DFT results

orthorhombic Co5Cu2Ru (space group Immm, #71) was studied in vdW-DF2, where its net magnetic moment μ equals 0.96 Bohr magnetons per atom.
Pb substituting for Sn in Rh7Sn (space group Fm-3m) (1 in 4) was studied in WC (remark: doubtful: it includes the strain energy of another functional's geometry), where its substitution energy E_sub equals 1.61 eV.
Within SCAN, a neutral As vacancy (site 1 of 6) in GaAl6As6Sb (space group R3m) (42-atom cell, from the pure elements) (remark: doubtful: it includes the strain energy of another functional's geometry) is found to have a formation energy of 3.38 eV.
Within LDA, a neutral O vacancy (next to 2 Al and 1 Nb) in AlNbO4 (space group P2/c) (48-atom cell, from the pure elements) (remark: doubtful: it includes the strain energy of another functional's geometry) is found to have a formation energy of 6.14 eV.
The (0001) surface of Sc3S2 (space group R-3c) (5.8 Å film) was studied in r2SCAN, where its N(E) within ~0.2 eV of EF equals 1.080 states/eV per atom.
Within HSEsol, tetragonal La4Se5Sr (space group I4/mmm, #139) is found to have a N(E) within ~0.2 eV of EF of 0.416 states/eV per atom.
Within r2SCAN, a film, in (010) orientation, of RuSeSn (~9 Å thick, indexed on the ordered crystal's axes, outermost Se replaced by S) is found to have a work function φ of 4.52 eV.
The (010) surface of In4AsSb3 (space group C2/m) (8.3 Å film) was studied in r²SCAN+D3(BJ)-ATM, where its theoretical energy gap equals 0.00 eV.
Within PET-OMAD-S (machine-learned potential), orthorhombic Al2AsInP2 (space group Imm2, #44) is found to have a G_VRH of 34.02 GPa, an E_Hill of 88.15 GPa, a Voigt-Reuss-Hill Poisson ratio ν_VRH of 0.296, a longitudinal sound velocity vl (polycrystalline) of 5.619 km/s, a polycrystalline transverse sound velocity of 3.027 km/s and an elastic Debye temperature θD of 354.9 K.
Within r²SCAN+rVV10, tetragonal Al3RhRu3Ti (space group P4mm, #99) is found to have a N(E) within ~0.4 eV of EF of 0.507 states/eV per atom.
monoclinic CoGe4Ni2Pt (space group Pm, #6) was studied in LDA (remark: doubtful: it includes the strain energy of another functional's geometry), where its heat of formation equals -0.42 eV atom⁻¹.
A neutral missing indium atom (VIn) (site 3 of 3) in monoclinic GaIn3S4Te2 (space group Cm, #8) (30-atom simulation cell, with respect to the elemental phases) was studied in AM05 (remark: doubtful: it includes the strain energy of another functional's geometry), where its formation energy equals 1.77 eV.
Sn substituting for Cr (site 1 of 2) in MnCr2TiSe6 (space group R3) (1 in 6) was studied in SCAN+rVV10 (remark: doubtful: it includes the strain energy of another functional's geometry), where its substitution energy E_sub equals 1.57 eV.
Within HSE06, Zn substituting for Ta in wolframite-type GaTaO4 (space group P2/c) (1 in 4) (remark: doubtful: it includes the strain energy of another functional's geometry) is found to have a substitution energy E_sub of 11.96 eV.
A neutral Al vacancy (site 1 of 2) in LiHAlPO5 (space group P-1) (36-atom cell, from the pure elements) was studied in MACE-MPA-0 (machine-learned potential), where its formation energy equals 12.45 eV.
Substitutional fluorine on the oxygen site (FO) (site 2 of 3) in monoclinic AgO8Pd4 (space group C2/m, #12) (substituted fraction x = 1/16) was studied in r2SCAN, where its substitution energy E_sub equals -1.40 eV.